Computed values

PBE run on CrZrN2 (P4/mmm), (110) surface, 8.8 Å film (remark: doubtful: it includes the strain energy of another functional's geometry) finished: surface energy per unit area = 1.1 J m-2
r²SCAN run on (001) LiScO2 surface (P4_12_12), film thickness 9.9 Å finished: surface energy per unit area = 1.3 J m-2
PET-OMat-S+D3(BJ) (machine-learned potential) run on (11-20) Ca2SeTe surface (R3m), film thickness 4.7 Å finished: surface energy per unit area = 0.5 J m-2
PBEsol run on (11-20) CuAgBr2 surface (R3m), film thickness 4.1 Å finished: surface energy per unit area = 0.1 J m-2
rigid-ion Morse (force field) run on (100) ZrO2 surface (P4_2/nmc), film thickness 8.9 Å (remark: doubtful) finished: surface energy per unit area = 2.5 J m-2 [observed: ZrO2 (tetragonal, P42/nmc): mean surface energy 0.9 J/m² (nanostructure, surface enthalpy, nanocrystalline samples, area from XRD crystallite size, oxide melt solution calorimetry)]
r2SCAN+rVV10 run on (11-20) InCu2Sb surface (P-6m2), film thickness 8.4 Å finished: surface energy per unit area = 1.1 J m-2
PBE+D3 run on (010) MgZn3O4 surface (Cm), film thickness 6.5 Å (remark: doubtful: it includes the strain energy of another functional's geometry) finished: surface energy per unit area = 1.4 J m-2
PBEsol run on (100) IrCoSi2 surface (P2_1), film thickness 4.6 Å finished: surface energy per unit area = 1.8 J m-2